Calculated properties

InF3 [No. 167], fixed IrF3 cell by DFT (PBEsol) → mean nearest-neighbour distance 2.044 Å, average distance from the In site to its 6 nearest neighbors 2.044 Å
Zr3Pd4As4 [No. 121] by r2SCAN meta-GGA → volume 20.3 Å3/atom